{"compound": "Ba4GeP", "space_group": "P4/mmm", "method": "PET-MAD-S 1.6 (machine-learned potential)", "Voigt–Reuss–Hill shear modulus [GPa]": 12.44, "polycrystalline Young's modulus (Hill) [GPa]": 32.63, "elastic stiffness constant C11 [GPa]": 44.45, "elastic stiffness constant C12 [GPa]": 27.41, "elastic stiffness constant C13 [GPa]": 14.69, "elastic stiffness constant C33 [GPa]": 57.05}
{"compound": "barium zinc antimonide (Ba3Zn2Sb4)", "space_group": "C2/m", "method": "PBEsol", "Voigt–Reuss–Hill shear modulus [GPa]": 20.87, "polycrystalline Young's modulus (Hill) [GPa]": 52.52, "VRH Poisson's ratio": 0.258, "longitudinal sound speed in the polycrystalline material [km s⁻¹]": 3.291, "speed of sound (shear waves, polycrystal) [km s⁻¹]": 1.879, "θD from elastic constants [K]": 195.6}